Calculated properties

Calculations on MgHg2ZnTe4 [R3m] with PBEsol (remark: doubtful) yield a mean lattice thermal conductivity at 300 K of 1.496 W/(m K), a lattice thermal conductivity across the c axis at 300 K of 1.820 W/(m K), a lattice thermal conductivity along the c axis at 300 K of 0.847 W/(m K) and a mean lattice thermal conductivity at 300 K with a single isotope of each element of 1.509 W/(m K).